- H-passivated GaN(0001), neutral Zn atom on Ga's site, 75% H coverage of the top-layer atoms, lateral cell area 1.05 nm²: r2SCAN+rVV10 (remark: the polar slab has an unscreened field) mean length of the Zn atom's bonds to the host (in the top atomic layer (a covered site)) 1.97 Å, mean length of the Zn atom's bonds to the host (in the top atomic layer (a threefold site)) 1.94 Å, mean length of the Zn atom's bonds to the host (in the third atomic layer) 2.02 Å, mean length of the Zn atom's bonds to the host (in the fifth atomic layer) 2.02 Å